{"formula": "SiO2 on Si(110)", "case": "O atom (bonded to 1 Si at 1.60 Å and 1 P at 1.61 Å with an angle of 146°; bonded to the added P; 2.9 Å into the amorphous SiO2 from the interface) at a Si dangling bond (backed by three O) with P in place of the Si (charge 0; 4.3 Å into the amorphous SiO2 from the interface) in a stack", "xc": "HSE06", "remark": "one small model of the interface", "O IAO charge (ground state) [e]": -0.87}
{"formula": "HfO2 on InGaZn4O7 (both amorphous)", "case": "O atom (bonded to 1 Ga at 1.85 Å and 3 Zn at 2.06 to 2.18 Å; 4.9 Å from the defect's centre; 5.9 Å into the amorphous InGaZn4O7 from the other interface) at an O vacancy (charge +2; 5.5 Å into the amorphous InGaZn4O7 from the interface) in a stack", "xc": "HSE06", "remark": "one small model of the interface; includes a wider rearrangement of the stack", "O IAO charge (ground state) [e]": -1.15}
{"formula": "Al2O3 on InGaZnO4 (both amorphous)", "case": "O atom (bonded to 1 Zn at 1.94 Å and 3 In at 2.13 to 2.21 Å; 3.2 Å from the defect's centre; 3.0 Å into the amorphous InGaZnO4 from the interface) at an O vacancy with added N (charge -1; 0.1 Å into the amorphous InGaZnO4 from the interface) in a stack", "xc": "HSE06", "remark": "one small model of the interface; includes a wider rearrangement of the stack", "O IAO charge (ground state) [e]": -0.95}
{"formula": "SiO2/GaN(1-100)", "case": "O atom (bonded to 3 Si at 1.78 to 1.82 Å; 4.5 Å from the defect's centre; 5.6 Å into the amorphous SiO2 from the interface) at an O vacancy (charge +2; 4.3 Å into the amorphous SiO2 from the interface) in a stack", "xc": "HSE06", "remark": "one small model of the interface", "O IAO charge (ground state) [e]": -0.84}
{"formula": "amorphous ZrO2 on amorphous SiO2", "case": "O atom (bonded to 1 Si at 1.63 Å and 2 Zr at 2.20 to 2.26 Å; 4.5 Å from the defect's centre; 0.9 Å into the amorphous ZrO2 from the interface) at an O vacancy (charge 0; 3.1 Å into the amorphous SiO2 from the interface) in a stack", "xc": "HSE06", "remark": "one small model of the interface", "O IAO charge (ground state) [e]": -0.88}
{"formula": "Al2O3 on InGaZn4O7 (both amorphous)", "case": "O atom (bonded to 1 H at 0.96 Å and 3 In at 2.20 to 2.40 Å; bonded to the added H; 2.5 Å into the amorphous InGaZn4O7 from the interface) at interstitial H (charge +1; 2.1 Å into the amorphous InGaZn4O7 from the interface) in a stack", "xc": "HSE06", "remark": "one small model of the interface", "O IAO charge (ground state) [e]": -0.76}
{"formula": "HfO2 on InGaZnO4 (both amorphous)", "case": "O atom (bonded to 3 Hf at 2.00 to 2.21 Å; 1.8 Å from the defect's centre; 1.8 Å into the amorphous HfO2 from the interface) at an O vacancy (charge +2; 1.8 Å into the amorphous HfO2 from the interface) in a stack", "xc": "HSE06", "remark": "one small model of the interface", "O IAO charge (ground state) [e]": -0.76}
{"formula": "amorphous SiO2 on amorphous InGaZnO4", "case": "O atom (bonded to 1 H at 0.96 Å, 2 Zn at 2.07 to 2.16 Å and 1 In at 2.32 Å; bonded to the added H; 2.7 Å into the amorphous InGaZnO4 from the interface) at an O vacancy with added H (charge +3; 3.0 Å into the amorphous InGaZnO4 from the interface) in a stack", "xc": "HSE06", "remark": "one small model of the interface; includes a wider rearrangement of the stack; an unsure alignment; atoms move off their sites; the passivant doesn't stay bonded at the defect", "O IAO charge (ground state) [e]": -0.95}